Computed values

- monoclinic GaSc₂N₃ in C2/m, under uniaxial strain of -2% in the [100] direction: PET-MAD-S 1.6 (machine-learned potential) strain energy Es 5.274 meV atom⁻¹, uniaxial stress (+ tensile, − compressive) -7.960 GPa
- cubic Li₆NBr₃ in Fm-3m, pressurized to 8 GPa: SevenNet-0 (machine-learned potential) (remark: without LO-TO splitting) highest-frequency Γ mode without LO–TO splitting 734 cm⁻¹